Calculated properties

Compound, Space group, System, Theory, Remark, Result
"CH3CH(CH3)NH2 on θ-CuAl2(101), Al/Cu termination", -, -, RPBE//rev-vdW-DF2, the same calculation in rev-vdW-DF2 missed its lab check on binding energies, harmonic free energy of adsorption at 10 Pa (200 °C) 0.78 eV; harmonic free energy of adsorption at 10 Pa (300 °C) 1.04 eV; harmonic free energy of adsorption at 10 Pa (400 °C) 1.29 eV
amorphous GaZnO_x (Ga/Zn = 2/1), -, "Ga atom (bonded to 4 O; 3.62 Å from the defect) at an O vacancy (charge 0; the missing O was bonded to 2 Ga and 1 Zn; nearest metals Ga at 1.4 Å, Ga at 1.7 Å, Zn at 2.3 Å, Ga at 3.1 Å and Ga at 3.1 Å)", r2SCAN meta-GGA, such values missed their lab check; a learned potential made the glass, quadrupole coupling C_Q of ⁷¹Ga -11.2 MHz; field-gradient asymmetry η 0.59
gaseous NHCl2, -, name: dichloroamine, binary-encounter-Bethe (BEB) theory on Hartree-Fock orbitals with an ωB97M-V threshold, this method missed its lab check, peak total electron-impact ionization cross section 8.26 Å²
excess Ru atom in non-crystalline ZrSiO4, -, "charge state +1, averaged over the lowest-energy site in each cell", r2SCAN meta-GGA, a learned potential made the glass, Bader charge of Ru 0.76 e; net spin moment 1 μB
4H-SiC, P6_3mc, "C vacancy paired with an O-for-C substitution, hexagonal and quasi-cubic C sites, net spin 0 μB at charge 0 and 1 μB at charge -1, metastable configuration at charge 0", r2SCAN meta-GGA, -, mass-weighted displacement ΔQ between the charge states (0/-1) 1.00 amu^½ Å; largest displacement of an atom between the charge states (0/-1) 0.08 Å
"amorphous multicomponent oxide with In, Ga and Zn cations in a mole ratio of 1:4:1", -, "13 O atoms (those within 4 Å of the defect) at an O vacancy (charge 0; the missing O was bonded to 2 Ga and 1 Zn; nearest metals Ga at 1.6 Å, Zn at 1.7 Å, Ga at 2.2 Å, Ga at 2.6 Å and In at 3.3 Å)", r2SCAN meta-GGA, not checked against measurements; a learned potential made the glass, mean initial-state O 1s binding-energy shift (relative to the same atoms without the defect) 0.06 eV
"Langmuir–Hinshelwood step WCl5* + Si* → WCl4* + SiCl* on Si-precovered (14.5 Si per nm²), Si-terminated tetragonal WSi2(112)", -, 1.24 nm² surface supercell, harmonic transition-state theory on rev-vdW-DF2, "this method missed its lab check on clean surfaces' barriers; the surface itself rearranges; an adsorbed state may be short-lived; the layer rearranges into a lower form than its reference; the barrier may be too high, as the path starts above the reactants' lowest state; the search may have missed a lower arrangement of the layer; the path may rise further; only an estimate, as no saddle converged; further bonds break past the saddle", "log10 of the backward rate constant in s⁻¹ (300 °C, per site at unit coverages) -8.0"
cubic Y2O3, -, "N-for-O substitution paired with a Ge-for-Y substitution, charge +3, spin 1/2, on the Y site with 6 O at a mean 2.28 Å, about C1 symmetry, nucleus: O with 1 Ge at 1.94 Å and 3 Y at 2.34 to 2.40 Å, 2.87 Å from the atom with the most spin", PBEsol on HSE06 geometries, -, isotropic ¹⁷O hyperfine coupling a -7.29 MHz; axial ¹⁷O hyperfine coupling b (A∥ = a + 2b) -4.30 MHz; quadrupole coupling eQVzz/h of ¹⁷O -4.37 MHz; net spin on the atom (in its Voronoi cell) 0.027 electrons
Ru at the metal/ceramic-type coincidence boundary joining Ir(111) to the Si-terminated (111) face of 3C-SiC, -, "solute occupying the most open Ir site, one per 0.77 nm², surface cells matched 4:3, rotated by 30°, SiC strained 1.9% and 1.9%", r2SCAN meta-GGA, "not checked against measurements; an idealized interface, with no sites tried inside the SiC", segregation energy from a substitutional site in bulk Ir (negative if bound) 0.05 eV
MgZnO2, Pmc2_1, "C-for-Mg substitution, ordered alloy", r2SCAN meta-GGA, -, "distance from the C atom to its nearest neighbour, O (charge 0) 1.30 Å; displacement of the C atom from the lattice site (charge 0) 1.47 Å"
monoclinic HfO2, P21/c, "Sr on Hf's site next to interstitial Li, charge 0, spin 1/2, about C1 symmetry, nucleus: Sr with 7 O at 2.27 to 2.52 Å, part of the defect, 4.43 Å from the atom with the most spin", DD-PBE0 on HSE06 geometries, this charge is never the stable one; the isotropic part lacks core polarization, isotropic ⁸⁷Sr hyperfine coupling a -9.16 MHz; axial ⁸⁷Sr hyperfine coupling b (A∥ = a + 2b) -2.92 MHz
reaction Al(C2H5)3* → Al(C2H5)2* + C2H5* on Al-terminated γ-TiAl(110) precovered with 17.5 Al per nm², -, 1.37 nm² surface supercell, harmonic transition-state theory on optB88-vdW//rev-vdW-DF2, "the same calculation in rev-vdW-DF2 missed its lab check on clean surfaces' barriers; no saddle was found on the path; may be too fast, as any rise to the separated fragments isn't counted", log10 of the forward rate constant in s⁻¹ (200 °C) 11.8; log10 of the forward rate constant in s⁻¹ (300 °C) 12.1; log10 of the forward rate constant in s⁻¹ (400 °C) 12.2; log10 of the reaction probability per collision from the gas (300 °C) 0.0
W–O bond cleavage in WO2(OH)-OWO2OH (a cluster model of WO3) by H3PO4 in aqueous solution, -, "no explicit water beyond the model, etchant concentration 1 mol·L⁻¹, initial binding of the new group at the metal", ωB97M-V/SMD//B3LYP-D4, "this method missed its lab check; in ωB97M-V/SMD it lies below a neighboring minimum, so is no barrier from that side; includes the metal's uptake of water; the metal may hold too few waters; forms with a further bridge, which can be much lower, were left out", "Gibbs energy of the third transition state relative to the separated reactants (W-O breaks, 25 °C) 8.4 kJ/mol"
Ga3AlP4, P-43m, "Cr on Al's site, an ordered alloy", HSE06 hybrid DFT, this method missed its lab check on levels, emission width at 300 K (electron capture at charge 0) 0.26 eV
the reaction Hf(CpH)(NH2)Cl* → Hf(CpH)Cl* + NH2* on Hf/N-terminated HfN(100), -, -, rev-vdW-DF2, this method puts whole depositions too far uphill, reaction energy (each species adsorbed separately) 0.89 eV
inward hopping of F atoms at the TiSi(210) surface with Si/Ti termination, -, "axes b < c < a, the most weakly bound atom of an adsorbed layer of 5.1 F atoms/nm² (5 per cell), with the others left on the surface, from its most stable site on the surface to that up to 2.15 Å deep", rev-vdW-DF2, not checked against measurements, overall barrier (without zero-point energy) 2.08 eV; zero-point correction to the barrier 0 eV; rate prefactor (300 °C) 1.8e+12 s⁻¹